Calculations on NbP (I41md) (temperature: 1600) with PET-MAD corrected by r2SCAN yield a spread in axial thermal expansivity (largest minus smallest) from 300 to 1600 K, by molecular dynamics with an interatomic potential corrected by density functional theory of 0.7 ×10⁻⁶ K⁻¹.
Calculations on orthorhombic HfTi<sub>2</sub>N<sub>4</sub> (Cmcm, no. 63) (temperature: 1600) with PET-MAD corrected by r2SCAN yield a spread in axial thermal expansivity (largest minus smallest) from 300 to 1600 K, by molecular dynamics with an interatomic potential corrected by density functional theory of 3.3 ×10⁻⁶ K⁻¹.